Computed values

substitutional Pd on the W site in amorphous Ni55W45, site average
functional: r²SCAN
remark: not checked against measurements; a learned potential made the glass; only 1 site gave a value; sites were chosen for an easy hop of the host's atom
vacancy binding energy, Eb, with a neighbouring W vacancy (positive if attractive): 0.20 eV
Em into a neighbouring V_W: 0.41 eV

substitutional Zr on the W site in amorphous W4N, site average
functional: r²SCAN
remark: not checked against measurements; a learned potential made the glass; only 1 site gave a value; sites were chosen for an easy hop of the host's atom
vacancy binding energy, Eb, with a neighbouring W vacancy (positive if attractive): 0.71 eV
Em into a neighbouring V_W: 0.13 eV
Ea(vacancy hop) − Ea(W self-hop), from barrier difference minus vacancy binding: -2.08 eV

substitutional P on the W site in amorphous W50Si20N30, site average
functional: PBEsol on r2SCAN geometries
remark: not checked against measurements; a learned potential made the glass; some hops differ from the host atom's; some hops don't start from their lowest state; only 2 sites gave a value; sites were chosen for an easy hop of the host's atom
vacancy binding energy, Eb, with a neighbouring W vacancy (positive if attractive): 0.48 eV
Ea(vacancy hop) − Ea(W self-hop), from barrier difference minus vacancy binding: -0.72 eV

Bi on W's site in amorphous W36Si14N50, mean over sites
functional: PBEsol on r2SCAN geometries
remark: not checked against measurements; a learned potential made the glass; only 1 site gave a value; sites were chosen for an easy hop of the host's atom
vacancy binding energy, Eb, with a neighbouring W vacancy (positive if attractive): 0.85 eV
Ea(vacancy hop) − Ea(W self-hop), from barrier difference minus vacancy binding: -0.56 eV